First-principles data

4H-aluminium nitride, (11-20)-oriented surface, AlN termination above AlN
functional: r2SCAN meta-GGA
computed surface band gap: 3.51 eV

TiCrAs (P-62m), (0001) surface, ending in Cr3As2 over Ti3As
functional: r2SCAN meta-GGA
vacuum work function: 4.14 eV

ZnO0.036Se0.964 (P63mc), chemically disordered alloy
functional: r2SCAN meta-GGA
volume: 22.3 Å³ per atom

Ta2O5 (C2/m), (010) surface, ending in Ta2O5 over Ta2O5
functional: r2SCAN meta-GGA
position of filled surface states above the valence band edge: 0.42 eV
tensile surface stress τ averaged over in-plane directions: 3.8 N/m